First-principles data

formula & space group & case & method & result \\
\hline
AgBaSi & P6_3/mmc & - & BLYP & formation enthalpy -0.40 eV atom⁻¹ \\
Na2Ge2O5 & C2/m & - & DFT-PBEsol & average volume per atom 13.2 Å3/atom \\
PtTeBr2 & P21/m & - & rVV10 & hole conductivity effective mass (directional harmonic mean) 0.773 m_0 \\
hcp Ag & P63/mmc & -1% biaxial strain in the (11-20) plane & DFT-HSE06 & D(E) averaged from about 0.2 eV below to about 0.2 eV above E_F 0.245 states/eV per atom; mean Fermi velocity ⟨v_F⟩ 14.68 10⁵ m/s; strain energy per atom 0.954 meV per atom; average in-plane stress (tensile positive) -1.218 GPa \\
In2TeS & R3m & - & DFT (LDA) & D(E) averaged from about 0.2 eV below to about 0.2 eV above E_F 0.240 states/eV per atom; mean Fermi velocity ⟨v_F⟩ 6.605 10⁵ m/s \\
ZnLiBO3 & P-1 & - & M06-2X & calculated minimum direct energy gap 8.907 eV \\
AuTiZr2 & P4_2/mmc & - & PET-MAD-S 1.6 (machine-learned potential) & G_Hill 53.50 GPa; Young's modulus (Voigt–Reuss–Hill average) 138.8 GPa; second-order elastic constant C11 208.2 GPa; second-order elastic constant C12 70.56 GPa; second-order elastic constant C13 66.11 GPa; second-order elastic constant C33 205.3 GPa \\
ZnMg2S3 & P-3m1 & - & PET-OMat-S (machine-learned potential) & average volume per atom 17.5 Å3/atom \\